Calculated properties

crystal; case; method; remark; mean cation Bader charge in cation layer 1 (counted from the surface, mean of both faces) [e]; mean cation Bader charge in cation layer 2 (counted from the surface, mean of both faces) [e]; mean cation Bader charge in cation layer 3 (counted from the surface, mean of both faces) [e]; mean cation Bader charge in cation layer 4 (counted from the surface, mean of both faces) [e]
freestanding HfO2 membrane with (110) faces and 8 cation layers, derived from the polar oIII polymorph (Pca2_1); clean (1×2) slab, [001] polar axis; r2SCAN+rVV10; not checked against measurements; 2.57; 2.65; 2.66; 2.66